crystal  space group  system  functional  remark  result
single tantalum adatom at the B-type step edge, with its triangular microfacet, on ruthenium (0001)  -  -  transition-state theory on RPBE with PBEsol's prefactor  the same calculation in r2SCAN+rVV10 missed its lab check on barriers; the prefactor is assumed, and may be tenfold off  interlayer mass-transport rate per path, hopping mechanism, downward, at 25 °C 1.5e+06 s⁻¹; interlayer mass-transport rate per path, hopping mechanism, downward, at 100 °C 2.6e+07 s⁻¹; interlayer mass-transport rate per path, hopping mechanism, downward, at 250 °C 6.6e+08 s⁻¹; interlayer mass-transport rate per path, hopping mechanism, downward, at 400 °C 4e+09 s⁻¹
hexagonal Ti2AlC  P63/mmc  migration of the W interstitial  optB86b-vdW on r2SCAN geometries  not checked against measurements; a lower, disordered structure isn't counted  ΔE (true interstitial − most stable form, on a host atom's site) 0.03 eV
hydroxylated α-Al2O3(0001) surface with 15.3 bridging OH groups per nm²  -  band of the bend of OH bonded to two Al (the higher in wavenumber of 2 such; 2 modes per cell) at the reacting site after the step O-H* + HfBr4 → O-HfBr3* + HBr, slab model with a cell area of 1.4 nm²  r2SCAN+rVV10  not checked against measurements; the product may have lower forms  IR intensity per cell with the field normal to the surface 37 km/mol
nitrogen substituting for oxygen near the interface of amorphous HfO2 on amorphous InGaZn4O7  -  2.9 Å into the amorphous InGaZn4O7 from interface 2, at a site bonded to 1 Ga + 3 Zn, Fermi level at the VBM of amorphous InGaZn4O7, against N2 molecules and O2 molecules  r²SCAN  one site in one model; not checked against measurements  defect formation energy in charge state 0 4.66 eV; defect formation energy in charge state -1 5.66 eV
hydroxylated anatase TiO2(001), with 4.7 terminal OH per nm²  -  surface Ti atom (bonded to 5 O, and to N of the adsorbate; 1.5 Å below the adsorbate-free surface's top heavy atom; one of 2 alike) beside intact adsorbed Hf(NMe2)4, coverage 0.78 per nm²  HSE06 ΔSCF on r2SCAN+rVV10 geometries  its lab check passed, but had no case like this; the real surface's full reconstruction is left out; its calibration, in a metal, may not carry over; at best metastable, as a reacted form is lower; less sure, as electrons probably drifted into a level that the hole pulls down; less sure for a transition metal in a compound  Ti 2p3/2 core ionization energy (relative to the vacuum level of the surface with no adsorbate, calibrated using one experimental peak) 463.43 eV
trigonal Pd2Al3  P-3m1  unsupported (10-10) film with a thickness of 1.9 nm, made, 16 atomic planes, top and bottom surfaces terminated by aluminum  PBEsol on rescaled r2SCAN geometries  this method missed its lab check on elements' work functions  work function 4.02 eV
GaAl3P4  P-43m  C on Ga's site, an ordered alloy, with the pure elements as reservoirs  HSE  not checked against measurements  defect formation energy with EF halfway between the VBM and CBM 4.62 eV; q minimizing the formation energy E_f(q) at EF = Eg/2 above the VBM 1 e; ΔEf(q = +1) with the Fermi energy at the VBM 3.47 eV; ΔEf(q = -1) with the Fermi energy at the VBM 6.95 eV
4H-SiC  P63mc  complex of a substitutional P impurity at the Si site and C on the Si site, both defects at cubic (k) sites of the Si sublattice, net magnetic moment 1 μB when the charge is 0 and 0 μB when it is -1  HISS  one charge is never the lowest (negative U); this method missed its lab check  charge-state transition level (0/-1) referenced to the VBM 3.37 eV; charge-state transition level (0/-1) under the CBM 0.31 eV
In-Ga-Zn oxide (amorphous, 2:1:3 metal atomic ratio)  -  O atom (neighbours Ga at 1.84 Å (which has 4 O), In at 2.01 Å (4 O), In at 2.31 Å (6 O)), no defects, quench #6, broadening = 1 eV, energy calibrated to expt. ZnO peak  r2SCAN with half a core hole  such values missed their lab check; a learned potential made the glass  oxygen K-edge photoabsorption onset (defined by σ reaching 0.25 Mb) 531.06 eV; absorption-weighted mean photon energy ⟨E⟩ at the O K edge from 528 to 548 eV 538.73 eV; location of the 1st of 3 maxima in the O K-edge absorption cross-section 535.3 eV; energy position of oxygen K-edge XANES peak 2 of 3 538.3 eV; oxygen K-edge NEXAFS peak position (3rd peak out of 3) 545.6 eV
In-Ga-Zn oxide (amorphous, 1:1:2 metal atomic ratio)  -  O atom (neighbours Zn at 2.00 Å (which has 4 O), Zn at 2.02 Å (4 O), Zn at 2.03 Å (4 O), In at 2.17 Å (6 O); 3.62 Å from the defect) at an O vacancy with one H 3.4 Å away (charge -1; as H on metal; the missing O was bonded to 1 Ga and 3 Zn; the metals nearest to the vacant site are Zn at 1.5 Å, Ga at 1.6 Å, Zn at 2.8 Å, Zn at 3.3 Å and Zn at 3.4 Å)  LAK ΔSCF on r2SCAN geometries  not checked against measurements; a learned potential made the glass; metals trap two of the electrons, and in HSE06 such forms are almost never as stable as charge +1; without the cell's charged background, about 0.2 eV higher per unit of positive charge  O 1s core-level shift (CLS) from the mean O binding energy in the pristine film -0.44 eV
reaction Ni(EtCp)2(g) + 14 O2(g) → Ni(s) + 14 CO2(g) + 9 H2(g)  -  -  rev-vdW-DF2  this method missed its lab check, putting depositions too far uphill  reaction energy without zero-point or thermal corrections -55.26 eV; reaction free energy ΔG(T = 200 °C, pi = 1 bar for each gas) -60.59 eV; reaction free energy ΔG(T = 300 °C, pi = 1 bar for each gas) -61.45 eV; reaction free energy ΔG(T = 400 °C, pi = 1 bar for each gas) -62.33 eV
isolated Hf adatom on Pd(111)  -  -  GGA-PBEsol  -  shortest distance to an Pd atom at the most stable adsorption site 2.38 angstrom; vertical adatom height in the most favourable adsorption site, referenced to the clean surface's outermost atom 1.70 angstrom; net atomic charge from Bader analysis at the most stable site 1.36 e; absolute Hirshfeld spin moment of the adatom at its most stable site 0.00 Bohr magnetons; hcp−fcc hollow-site energy difference -0.084 eV
amorphous In-Zn oxide (In:Zn = 1:5)  -  In atom (with a share of the trapped electrons; neighbours O at 2.06, 2.15 and 2.33 Å; nearest metal Zn at 2.61 Å; 5.18 Å from the defect) at interstitial H (charge -1; as a hydroxyl; nearest metals Zn at 2.3 Å, Zn at 2.3 Å, Zn at 2.5 Å, Zn at 2.5 Å and In at 2.6 Å)  r²SCAN  not checked against measurements; a learned potential made the glass; it may ionize in a larger cell; metals trap two of the electrons, and in HSE06 such forms are almost never as stable as charge +1; without the cell's charged background, about 0.2 eV higher per unit of positive charge; with the core hole its sign may differ  initial-state contribution to the In 1s binding energy shift from the average over In atoms in the defect-free film 0.07 eV; ΔEB(In 1s, initial state) with respect to the same site in the defect-free cell 0.08 eV
clean (-111)-oriented monoclinic ZrO2 surface  -  Si atom (bonded to 3 H and Si, and to O of the surface) of intact adsorbed Si2H6, coverage = 0.75/nm2  HSE06 ΔSCF on r2SCAN+rVV10 geometries  not checked against measurements; at best metastable, as a reacted form is lower  Si 2p3/2 binding energy minus that of Si bonded to 3 H and Si in gaseous Si2H6 -0.91 eV
rhombohedral BaTiO3  R3m  substitutional Ru impurity at the Ti site  HSE  -  photoluminescence linewidth at 300 K for recombination of a conduction-band electron with the defect in charge state +1 0.64 eV
AlBrCl2 on Al-terminated ZrAl3(110) with the ZrAl₃-type (D0₂₃) structure  -  -  rev-vdW-DF2  this method missed its lab check  adsorption energy ΔE_ads (exothermic negative) -2.26 eV; ΔEf [Al(s), HBr(g), HCl(g), H2(g) reference] -5.26 eV
cubic CoSi2  Fm-3m  Cr impurity, chemical-potential range limited by precipitation of the pure elements or by vacancies forming spontaneously, without other compounds as competing phases  r²SCAN  not checked against measurements  activation energy for interstitial diffusion at equilibrium under Co-rich conditions, referenced to the most stable site 3.22 eV; activation energy for interstitial diffusion at equilibrium under Si-rich conditions, referenced to the most stable site 3.22 eV
O vacancy near the interface of the (001) face of monoclinic HfO2 on amorphous SiO2  -  0.5 Å into the monoclinic HfO2 from interface 2, total charge 0, reaction: the O vacancy + H2 → 2 H on its cations  r²SCAN  one path at one site in one model; the start is hardly a minimum; not checked against measurements  forward reaction barrier 0.02 eV; energy difference between final and initial states, E_f − Ei -2.49 eV
AlN  -  complex of a substitutional Zr impurity at the Al site and a substitutional Sc impurity at the Al site, charge state -1, S = 1, approximately Cs symmetry  HSE  -  total spin population on the Al atoms 0.29 electrons; total spin population on the N atoms 0.41 electrons; total spin population on the Sc atoms 0.45 electrons; total spin population on the Zr atoms 0.84 electrons
GaN  -  complex of a substitutional Sn impurity at the Ga site and a substitutional Li impurity at the Ga site, charge 0, spin 1/2, about C1 symmetry, nucleus: Ga with 4 N at 1.93 to 1.95 Å, 1.94 Å from the atom with the most spin  HSE  -  nuclear quadrupole coupling constant (NQCC) of gallium-69 12.0 MHz; EFG asymmetry (Vxx − Vyy)/Vzz 0.33; Voronoi spin population of the atom -0.005 electrons; Ns↑ − Ns↓ in the atom's PAW sphere -0.006 electrons; p-orbital spin population in the atom's PAW sphere -0.011 electrons; atomic d spin population ρd (PAW sphere) 0.009 electrons
Y/P co-doped tetragonal Hf0.5Zr0.5O2 (P42/nmc) with 6.25% Y and 6.25% P on the cation sites  -  no applied stress, one SQS realization with cell contents Hf14Zr14Y2P2O64  r²SCAN  not checked against measurements; the tetragonal cell is distorted, and is tetragonal only on average  average high-frequency dielectric constant ε∞ 4.69
amorphous Ga-Zn-O with Ga:Zn = 1:2  -  11 O atoms (those within 4 Å of the defect) at interstitial H (charge -1; as H on metal; nearest metals Zn at 1.6 Å, Zn at 1.7 Å, Ga at 2.7 Å, Zn at 3.0 Å and Ga at 3.5 Å)  r²SCAN  not checked against measurements; a learned potential made the glass; usually not the lowest form at this charge; includes a lasting rearrangement of the glass; without the cell's charged background, about 0.2 eV higher per unit of positive charge  average initial-state O 1s BE shift vs. the same atoms in the defect-free cell -0.13 eV
In-Ga-Zn oxide (amorphous, 2:1:2 metal atomic ratio)  -  O atom (bonded to 3 In and 1 Zn; 2.92 Å from the defect) at an O vacancy (charge 0; the missing O was bonded to 2 In and 1 Zn; nearest metals In at 1.7 Å, In at 1.9 Å, Zn at 2.0 Å, Zn at 2.9 Å and Ga at 3.6 Å)  HSE06 on r2SCAN geometries  such values missed their lab check; a learned potential made the glass  ¹⁷O C_Q -1.41 MHz
clean (001)-oriented monoclinic HfO2 surface  -  surface O atom (bonded to 2 Hf, and to Si of the adsorbate; 0.1 Å above the adsorbate-free surface's top heavy atom) beside reacted SiF4 (split into F3Si (on Hf and O) and F (on Hf)), coverage = 0.95/nm2  HSE06 ΔSCF on r2SCAN+rVV10 geometries  its lab check passed, but had no case like this; the surface is metastable, as it has a lower form; other products may be lower  O 1s core ionization energy (relative to the vacuum level of the surface with no adsorbate, calibrated using one experimental peak) 538.07 eV; O 1s CLS relative to the substrate component 2.03 eV